First-principles data

According to r2SCAN+rVV10, the hexagonal NbN (10-10)/GeAsSe (001) interface has a minimum atom–atom distance between film and substrate of 3.15 Å and a potential step due to the interface dipole of 0.03 eV.